Computed values

Compound	Case	Method	Remark	Result
the reaction SiH3Cl* → SiH2Cl* + H* on Si-terminated Mo3Si(110) precovered with 5.9 I per nm²	1.35 nm² cell	harmonic transition-state theory on optB88-vdW//rev-vdW-DF2	the same calculation in rev-vdW-DF2 missed its lab check on clean surfaces' barriers; the layer rearranges into a higher form than its reference, and a lower one may exist; getting through the layer probably has a higher barrier	log10 of the forward rate constant in s⁻¹ at 200 °C 1.8; log10 of the forward rate constant in s⁻¹ at 300 °C 3.4; log10 of the forward rate constant in s⁻¹ at 400 °C 4.5; log10 k_b (s⁻¹ per site, unit coverages) at 300 °C 12.3; log10 of the reactive sticking probability at 300 °C, assuming no blocking by the layer -9.0
elementary step CO* → C* + O* on a NiSi(111) slab exposing both Ni and Si and precovered with 8.6 CO/nm²	1.16 nm² of surface per periodic cell	harmonic transition-state theory on rev-vdW-DF2	this method missed its lab check on clean surfaces' barriers; the layer rearranges into a higher form than its reference, and a lower one may exist; the barrier may be far too high, as the path may not begin at the reactant's lowest pose; the surface itself rearranges	log10 of the forward rate constant in s⁻¹ at 200 °C -2.2; log10 of the forward rate constant in s⁻¹ at 300 °C 0.4; log10 of the forward rate constant in s⁻¹ at 400 °C 2.2
reaction Rh(EtCp)(chd)* + H* → Rh(chd)* + EtCpH* on Rh(111) precovered with 10.2 H per nm²	1.57 nm² cell, EtCpH: 1-ethylcyclopentadiene, chd: 1,3-cyclohexadiene	harmonic transition-state theory on rev-vdW-DF2	this method missed its lab check on clean surfaces' barriers; the path may rise further; only an estimate, as no saddle converged; may be too fast, as any rise to the separated fragments isn't counted	lg(k_f/s⁻¹) at 200 °C, site-normalised, unit coverages 2.4; lg(k_f/s⁻¹) at 300 °C, site-normalised, unit coverages 4.2; lg(k_f/s⁻¹) at 400 °C, site-normalised, unit coverages 5.5
cyclo[CH(SiCl)CHCHCHCH]* ⟶ cyclo[CH(Si)CHCHCHCH]* + Cl* on Mo5Si3(110) with Si termination	-	harmonic transition-state theory on r2SCAN+rVV10//rev-vdW-DF2	the same calculation in rev-vdW-DF2 missed its lab check on barriers	log10 of the forward rate constant in s⁻¹ at 200 °C 2.0; log10 of the forward rate constant in s⁻¹ at 300 °C 3.9; log10 of the forward rate constant in s⁻¹ at 400 °C 5.2; log10 k_b (s⁻¹ per site, unit coverages) at 300 °C 1.9